Calculated properties

r2SCAN+rVV10 run on single cobalt adatom on copper (111) subjected to 3% in-plane biaxial compression (remark: this method missed its lab check on metal adatoms) finished: adsorption energy from the free atom (negative if bound) = -3.141 eV
r2SCAN+rVV10 run on individual fluorine adatom on the surface of monolayer 1T-HfS2 (remark: not checked against measurements; may depend on the cell and k-mesh) finished: adsorption energy from the free atom (negative if bound) = -2.438 eV
rev-vdW-DF2 run on Ti adatom on bare MgO(100) (remark: the same calculation in r2SCAN+rVV10 missed its lab check on metal adatoms) finished: adsorption energy from the free atom (negative if bound) = -1.777 eV
HSE06+D3(BJ)//r2SCAN+rVV10 run on single Ni adatom on monolayer h-BN under 3% of biaxial tension (remark: the same calculation in r2SCAN+rVV10 missed its lab check on metal adatoms) finished: adsorption energy from the free atom (negative if bound) = -0.336 eV
r2SCAN+rVV10 run on single Pd atom adsorbed on Zn(0001) (remark: this method missed its lab check on metal adatoms) finished: adsorption energy from the free atom (negative if bound) = -3.428 eV
RPBE run on Al adatom (single) on Al(111), top layer Al_3Cr in composition (remark: the same calculation in r2SCAN+rVV10 missed its lab check on metal adatoms; the added element's arrangement is assumed) finished: adsorption energy from the free atom (negative if bound) = -2.307 eV
DFT-PBEsol run on individual sulfur adatom on the surface of monolayer 1T-PtS2 (remark: not checked against measurements) finished: adsorption energy from the free atom (negative if bound) = -2.678 eV
r2SCAN+rVV10 run on single In atom adsorbed on Ru(10-10) (remark: this method missed its lab check on metal adatoms; the slab's magnetism may be an artefact) finished: adsorption energy from the free atom (negative if bound) = -4.062 eV
r2SCAN+rVV10 run on single H atom adsorbed on Pt(100) (remark: not checked against measurements) finished: adsorption energy from the free atom (negative if bound) = -3.136 eV
r2SCAN+rVV10 run on single Mg adatom on H-terminated Si(111) (one H per surface Si atom) (remark: this method missed its lab check on metal adatoms) finished: adsorption energy from the free atom (negative if bound) = -0.107 eV
RPBE run on single Zr atom adsorbed on W(100) (remark: the same calculation in r2SCAN+rVV10 missed its lab check on metal adatoms) finished: adsorption energy from the free atom (negative if bound) = -6.387 eV
RPBE run on Pt adatom on bare ZrN(100) (remark: the same calculation in r2SCAN+rVV10 missed its lab check on metal adatoms; the program warned about an electronic state) finished: adsorption energy from the free atom (negative if bound) = -4.370 eV
DFT-PBEsol run on a single W adatom on Mo(110) with Ta in a quarter of its top layer (remark: the same calculation in r2SCAN+rVV10 missed its lab check on metal adatoms; the added element's arrangement is assumed) finished: adsorption energy from the free atom (negative if bound) = -7.349 eV
rev-vdW-DF2 run on Ge adatom on bare NiAl(110) (remark: not checked against measurements) finished: adsorption energy from the free atom (negative if bound) = -3.956 eV
DFT-PBEsol run on a single F adatom on Nb(100) (remark: not checked against measurements) finished: adsorption energy from the free atom (negative if bound) = -6.165 eV
rev-vdW-DF2 run on a single Nb adatom on bare β-Mo2N(001) (remark: the same calculation in r2SCAN+rVV10 missed its lab check on metal adatoms; the adatom is metastable, as it's lower once it enters or rearranges the surface) finished: adsorption energy from the free atom (negative if bound) = -5.775 eV
RPBE run on a single Pd adatom on Rh(100) (remark: the same calculation in r2SCAN+rVV10 missed its lab check on metal adatoms) finished: adsorption energy from the free atom (negative if bound) = -3.111 eV
RPBE run on a single V adatom on bare TiN(111), ending in Ti (remark: the same calculation in r2SCAN+rVV10 missed its lab check on metal adatoms; the program warned about an electronic state; the slab's magnetism may be an artefact) finished: adsorption energy from the free atom (negative if bound) = -3.980 eV
RPBE run on Co/WC(0001) (W-terminated, clean), single adatom (remark: the same calculation in r2SCAN+rVV10 missed its lab check on metal adatoms) finished: adsorption energy from the free atom (negative if bound) = -3.966 eV
rev-vdW-DF2 run on a single Sn adatom on bare GaN(10-10) (remark: the same calculation in r2SCAN+rVV10 missed its lab check on metal adatoms) finished: adsorption energy from the free atom (negative if bound) = -2.887 eV
DFT-PBEsol run on isolated gold adatom on the (111) surface of iridium subjected to 3% tensile biaxial strain (remark: the same calculation in r2SCAN+rVV10 missed its lab check on metal adatoms) finished: adsorption energy from the free atom (negative if bound) = -3.499 eV
rev-vdW-DF2 run on W adatom on bare TaC(100) (remark: the same calculation in r2SCAN+rVV10 missed its lab check on metal adatoms) finished: adsorption energy from the free atom (negative if bound) = -4.984 eV
DFT-PBEsol run on single F atom adsorbed on Au(100) (remark: not checked against measurements) finished: adsorption energy from the free atom (negative if bound) = -3.375 eV
DFT-PBEsol run on a single Ti adatom on Ta(110) under 3% of biaxial tension (remark: the same calculation in r2SCAN+rVV10 missed its lab check on metal adatoms; functionals disagree on its spin) finished: adsorption energy from the free atom (negative if bound) = -5.367 eV